DFT results

Within DFT (PBEsol), monoclinic MgTiO<sub>3</sub> (magnesium titanate) (space group C2/m, #12) (remark: doubtful) is found to have a conduction-band effective mass of 4.89 m₀. cubic Cs<sub>4</sub>SnPb<sub>3</sub>Cl<sub>12</sub> (cesium tin lead chloride) (space group Im-3m, #229) was studied in PBE+D3(BJ), where its conduction-band effective mass equals 0.23 m₀. Within rev-vdW-DF2, a sheet of BN (space group P-6m2) (1 layer) is found to have a conduction-band effective mass of 0.96 m₀. Hf2SnSiO8 (space group I-4m2) was studied in DFT (PBE), where its conduction-band effective mass equals 0.54 m₀.